Simulation summary

With transition-state theory on r²SCAN+rVV10, we obtain for the reaction O-[C3H9Si]* + LaCp3 → O-La(C5H5)2* + [C3H9Si]C5H5 (LaCp3 = tris(cyclopentadienyl)lanthanum) at a full inhibitor layer of (dimethylamino)trimethylsilane (bound by SiMe3(NMe2) + H* → SiC3H9* + C2H7N; 2.5 per nm²) on amorphous HfO<sub>2</sub> with 6.7×10¹⁴ OH/cm² (1.19 nm² cell, gas at 10 Pa) (remark: not checked against measurements; one patch of a glass that a learned potential made; with estimated vibrations) a base-10 logarithm of the per-site net rate in s⁻¹ at 150 °C, assuming no competing reactions of -27.4, a base-10 logarithm of the per-site net rate in s⁻¹ at 250 °C, assuming no competing reactions of -22.5 and a base-10 logarithm of the per-site net rate in s⁻¹ at 350 °C, assuming no competing reactions of -19.3.

With transition-state theory on r²SCAN+rVV10, we obtain for the reaction [C7H8N]* + Ru(EtCp)2 → EtCp* + [C7H8N]Ru(EtCp) (Ru(EtCp)2 = bis(ethylcyclopentadienyl)ruthenium) at a full inhibitor layer of p-toluidine (bound by toluidine → C7H8N* + ½ H2; 4.0 per nm²) on clean Cu(111) surface (1.48 nm² cell, gas at 10 Pa) (remark: not checked against measurements; a higher saddle may lie on the way; a surface atom is drawn up, over an unknown barrier; an inhibitor lifts off the surface, over an unknown barrier; from a constrained structure, not a true saddle; the products lie above the transition state; with estimated vibrations) a base-10 logarithm of the per-site net rate in s⁻¹ at 150 °C, assuming no competing reactions of -46.7, a base-10 logarithm of the per-site net rate in s⁻¹ at 250 °C, assuming no competing reactions of -37.2 and a base-10 logarithm of the per-site net rate in s⁻¹ at 350 °C, assuming no competing reactions of -30.8.